compound & symmetry & system & theory & remark & result \\
\hline
KNi2Se2 & I4/mmm, tetragonal & +1% biaxial strain in the (001) plane & PBEsol & - & lowest optical phonon at the zone centre (negative if imaginary) 40.16 cm⁻¹ \\
ZrTiN2O & Cc, monoclinic & -3% biaxial strain in the (001) plane, other dimensions held & r2SCAN & - & electron effective mass 1.06 m_e \\
Sn9C & Cm & - & PBEsol & - & density of states within about 0.2 eV of the Fermi level 0.147 states/eV per atom \\
MgCuPCl & Pmm2 & +1.5% uniaxial strain along [100] & PW91 & - & density of states within about 0.2 eV of the Fermi level 0.269 states/eV per atom; mean Fermi velocity 4.536 10⁵ m/s; energy relative to the unstrained cell 0.870 meV/atom; uniaxial stress, positive in tension 0.651 GPa \\
Na2LiCo3O6 & C2/m, monoclinic & +3% biaxial strain in the (001) plane & PBE & - & volume 9.6 Å³/atom \\
Pb3CdSn2S6 & Cmmm & - & MS2 & doubtful: it includes the strain energy of another functional's geometry & formation energy -0.48 eV/atom \\
Ge8SSe5Te2 & Pm, monoclinic & - & r2SCAN & - & electron effective mass 0.25 m_e \\
ZnVO3 & Cmcm & - & vdW-DF & - & electron effective mass 1.58 m_e \\
HfTi5O6 & P-6 & - & PBE & doubtful: it includes the strain energy of another functional's geometry & formation energy -2.62 eV/atom \\
Mg2NiSi2O7 & P-42_1m, tetragonal & - & PBE+U & - & calculated gap between filled and empty bands at the mesh's k-points, which can be wider than the band gap (0 if under 0.1 eV) 3.57 eV \\
KNaNiF4 & Fmm2, orthorhombic & at 2.5 GPa & PBE & - & longest distance from Ni to its first shell of neighbours 2.053 Å; change in volume -4.296 % \\
InAl3N4 & Pm, monoclinic & +4.5% biaxial strain in the (001) plane & PBE & - & longest distance from Al to its first shell of neighbours 2.032 Å; strain normal to the (001) plane -2.736 % \\